the reaction CH2CHCH* → CH2CCH* + H* on Cu(111) by r2SCAN+rVV10//rev-vdW-DF2 (remark: the same calculation in rev-vdW-DF2 missed its lab check) -> activation barrier relative to the adsorbed reactant 1.24 eV
dissociation of adsorbed NH3 into NH2* and H* on Si-terminated NiSi2(111) by r2SCAN+rVV10//rev-vdW-DF2 (remark: the same calculation in rev-vdW-DF2 missed its lab check) -> activation barrier relative to the adsorbed reactant 0.94 eV, TS energy vs. gas-phase reactant -0.01 eV
the reaction SiH3CH3* → SiH2CH3* + H* on Ni-terminated δ-Ni2Si(100) (axes b < a < c) by rev-vdW-DF2 (remark: this method missed its lab check; it probably has a faster way to split) -> activation barrier relative to the adsorbed reactant 0.19 eV, TS energy vs. gas-phase reactant -1.61 eV
CHNH2* dissociation into NH2* and CH* on the Al/Sc-terminated Al3Sc(111) surface by rev-vdW-DF2 (remark: this method missed its lab check) -> activation barrier relative to the adsorbed reactant 1.08 eV
dissociation of adsorbed MoOI3 into MoOI2* and I* on Si-terminated Mo3Si(110) by RPBE//rev-vdW-DF2 (remark: the top lies below the separated reactants or products) -> activation barrier relative to the adsorbed reactant -0.07 eV
the reaction C6H6* → cyclo[CCHCHCHCHCH]* + H* on Mo(110) by r2SCAN+rVV10//rev-vdW-DF2 (remark: the same calculation in rev-vdW-DF2 missed its lab check) -> activation barrier relative to the adsorbed reactant 0.93 eV, TS energy vs. gas-phase reactant -1.87 eV
reaction Nb(cyclo[CCHCHCHCH])(Cp)* → Nb(Cp)* + cyclo[CCHCHCHCH]* on Si-terminated NbSi2(10-12) by r2SCAN+rVV10//rev-vdW-DF2 (remark: the same calculation in rev-vdW-DF2 missed its lab check; the barrier may be far too high, as the path may not begin at the reactant's lowest pose) -> activation barrier relative to the adsorbed reactant 0.81 eV
CH2N(ads) → CH2(ads) + N(ads) on Si-terminated tetragonal WSi2(112) by optB88-vdW//rev-vdW-DF2 (remark: the same calculation in rev-vdW-DF2 missed its lab check; the surface itself rearranges) -> activation barrier relative to the adsorbed reactant 1.02 eV
the reaction Rh(acac)3* → Rh(CH3C(O)CHC(CH2)O)(acac)2* + H* on Rh(111) precovered with 2.5 CH3 per nm², 1.57 nm² cell, acac: acetylacetonate by optB88-vdW//rev-vdW-DF2 (remark: the same calculation in rev-vdW-DF2 missed its lab check on clean surfaces' barriers; the search may have missed a lower arrangement of the layer) -> activation barrier relative to the adsorbed reactant 0.54 eV, coverage-induced shift of the transition-state energy from its clean-surface value, both relative to the gas phase -0.17 eV
dissociation of adsorbed Al(CH3)3 into adsorbed Al(CH3)2 and CH3 on Al-terminated θ-CuAl2(001) with 2.2 preadsorbed acetylacetonate ligands per nm², 1.83 nm² cell, acac: acetylacetonate by rev-vdW-DF2 (remark: this method missed its lab check on clean surfaces' barriers; the layer has a lower arrangement that the search missed; the layer rearranges into a higher form than its reference, and a lower one may exist; the barrier may be too low, as DFT didn't follow the whole path; getting through the layer probably has a higher barrier) -> activation barrier relative to the adsorbed reactant 0.96 eV, TS energy vs. gas-phase reactant 0.50 eV
C2H6(ads) → C2H5(ads) + H(ads) on NiAl(110) with mixed Al/Ni termination by r2SCAN+rVV10//rev-vdW-DF2 (remark: the same calculation in rev-vdW-DF2 missed its lab check) -> activation barrier relative to the adsorbed reactant 1.24 eV, TS energy vs. gas-phase reactant 1.03 eV
elementary step Mo(NH)(OH)* → Mo(H2O)N* on β-Mo2N(001) with Mo/N termination by RPBE//rev-vdW-DF2 -> activation barrier relative to the adsorbed reactant 2.03 eV
breakdown of Ru(PF2)2 already adsorbed on ruthenium (0001) into Ru(PF2)* and PF2* by optB88-vdW//rev-vdW-DF2 (remark: the same calculation in rev-vdW-DF2 missed its lab check; the saddle has no imaginary mode on a rigid slab) -> activation barrier relative to the adsorbed reactant 0.25 eV
scission of HCHO* into CH2* and O* on Si-terminated MnP-type RhSi(011) (cell axes ordered b < a < c) by rev-vdW-DF2 (remark: this method missed its lab check) -> activation barrier relative to the adsorbed reactant 1.20 eV, TS energy vs. gas-phase reactant -0.43 eV
CH3CHCH2(ads) → CH2CHCH2(ads) + H(ads) on CoSi2(110) with mixed Co/Si termination by r2SCAN+rVV10//rev-vdW-DF2 (remark: the same calculation in rev-vdW-DF2 missed its lab check) -> activation barrier relative to the adsorbed reactant 0.77 eV, TS energy vs. gas-phase reactant -0.76 eV
the reaction CH2CHCHCH2* → CH2CHCHCH* + H* on Si-terminated C54-TiSi2(111) by rev-vdW-DF2 (remark: this method missed its lab check) -> activation barrier relative to the adsorbed reactant 0.96 eV, TS energy vs. gas-phase reactant -0.26 eV
loss of one F atom from adsorbed WO2F2 to the W(110) surface, leaving WO2F* and F* by r2SCAN+rVV10//rev-vdW-DF2 (remark: the same calculation in rev-vdW-DF2 missed its lab check) -> activation barrier relative to the adsorbed reactant 0.87 eV, TS energy vs. gas-phase reactant -3.47 eV
reaction cyclo[CH(SiI2)CHCHCHCH]* → (Cp)* + SiI2* on Ni/Si-terminated NiSi(111) by RPBE//rev-vdW-DF2 -> activation barrier relative to the adsorbed reactant 0.54 eV
fragmentation Ta(HBr)(NH)(a) → Ta(NH)(a) + HBr(a) on (10-11)-oriented ε-TaN with nitrogen termination by rev-vdW-DF2 (remark: this method missed its lab check) -> activation barrier relative to the adsorbed reactant 0.15 eV
bond cleavage in adsorbed HCHO yielding CH2* + O* on the Mo/Si termination of tetragonal MoSi2(110) by rev-vdW-DF2 (remark: this method missed its lab check) -> activation barrier relative to the adsorbed reactant 0.80 eV, TS energy vs. gas-phase reactant -1.14 eV
dissociation of adsorbed C2H2 into 2 adsorbed CH on Ir(111) at a B precoverage of 23.3 nm⁻², supercell area of 1.03 nm² by rev-vdW-DF2 (remark: this method missed its lab check on clean surfaces' barriers; the surface itself rearranges; the layer rearranges into a higher form than its reference, and a lower one may exist; the saddle has no imaginary mode on a rigid slab; the search may have missed a lower arrangement of the layer) -> activation barrier relative to the adsorbed reactant 1.39 eV
SiFI_ad → SiI_ad + F_ad on PtSi (011) (Si-terminated, axes b < a < c) by r2SCAN+rVV10//rev-vdW-DF2 (remark: the same calculation in rev-vdW-DF2 missed its lab check) -> activation barrier relative to the adsorbed reactant 0.58 eV
reaction Ti(N(CH3)2)4* → Ti(CH3NCH2)(N(CH3)2)3* + H* on Al-terminated γ-TiAl(110) by optB88-vdW//rev-vdW-DF2 (remark: the same calculation in rev-vdW-DF2 missed its lab check; DFT didn't follow the whole path) -> activation barrier relative to the adsorbed reactant 1.28 eV, TS energy vs. gas-phase reactant -0.46 eV
CH3N(C)CHCH2(ads) → CH3N(C)CHCH(ads) + H(ads) on CoAl(110) with mixed Al/Co termination by optB88-vdW//rev-vdW-DF2 (remark: the same calculation in rev-vdW-DF2 missed its lab check; the program warned about an electronic state) -> activation barrier relative to the adsorbed reactant 0.78 eV